First-principles data

DFT (r2SCAN) run on BaSrScBiO₆ (#146) (remark: doubtful: the cell and its end members may not have kept one structure) finished: Ba₂ScBiO₆–Sr₂ScBiO₆ mixing energy (R-3 endmembers as reference) = 12.40 meV per atom